First-principles data

According to RPBE ΔSCF on r2SCAN+rVV10 geometries, a C atom (in C4H10Ga; bonded to 2 H, C and Ga; one of 2 alike) of reacted GaEt3 (split into C4H10Ga (on O) and C2H5 (on Mo)) on p(2×1)-O/Mo(110) (0.5 ML, threefold hollow) (adsorbed at an areal density of 0.89/nm²) (remark: not checked against measurements; other products may be lower) has a core-level C 1s binding-energy shift (relative to C bonded to 2 H, C and Ga in gaseous GaEt3, after adding the adsorbate-free surface's work function) of -0.47 eV.